Task: estimate the LDA result for ZrTiTe4 in P2/m (+2.4% biaxial strain in the (100) plane, other dimensions held) (remark: without LO-TO splitting).
Answer: highest zone-center phonon frequency 241 cm-1

Q: What does r2SCAN give for SrPb2S3 in P-3m1 (remark: without LO-TO splitting)?
A: The highest zone-center phonon frequency is 248 cm-1.

Q: What does r2SCAN give for Sc4AlN5 in Immm (remark: without LO-TO splitting)?
A: The highest zone-center phonon frequency is 710 cm-1.

Task: estimate the r2SCAN result for KBe4As3 in P4/mmm (remark: without LO-TO splitting).
Answer: highest zone-center phonon frequency 563 cm-1